First-principles data

When a surface Hf atom (bonded to 4 O and 2 F, and to F of the adsorbate; 1.1 Å below the adsorbate-free surface's top heavy atom) beside intact adsorbed CF4 on fluorinated monoclinic HfO2(001), with 7.6 bridging F per nm² (coverage 0.95 per nm²) is calculated with HSE06 ΔSCF on r²SCAN+rVV10 geometries (remark: its lab check passed, but had no case like this; one of several forms of this termination; the surface is metastable, as it has a lower form; its calibration, in a metal, may not carry over; less sure for a transition metal in a compound), the core-level Hf 4f7/2 binding energy (from the vacuum level of the adsorbate-free surface, calibrated to one measured line) is 22.83 eV.